Computed values

| compound | symmetry | functional | result |
|---|---|---|---|
| CdZnAsI | P3m1 | PBE+D3(BJ) | G_VRH 11.94 GPa; polycrystalline Young's modulus (Hill) 31.71 GPa; elastic tensor component C11 73.23 GPa; elastic tensor component C12 32.24 GPa; elastic tensor component C13 9.12 GPa |
| Ge3Si3N8 | R3 | PET-OMAD-S (machine-learned potential) | G_VRH 115.1 GPa; polycrystalline Young's modulus (Hill) 294.6 GPa; elastic tensor component C11 409.2 GPa; elastic tensor component C12 142.4 GPa; elastic tensor component C13 114.0 GPa; elastic tensor component C33 446.5 GPa |